{"compound": "ordered As2Se0.5S0.5", "space_group": "Pc", "method": "r²SCAN", "remark": "doubtful: it includes the strain energy of another functional's geometry", "formation enthalpy [eV per atom]": 0.10}
{"compound": "IrCu", "space_group": "P4/mmm", "method": "PET-OMat-S (machine-learned potential)", "formation enthalpy [eV per atom]": 0.27}
{"compound": "MgZn2O3", "space_group": "P3m1", "method": "vdW-DF-C09", "formation enthalpy [eV per atom]": -2.02}
{"compound": "Ti2Zr3Al", "space_group": "R32", "method": "PET-OMat-S (machine-learned potential)", "formation enthalpy [eV per atom]": -0.07}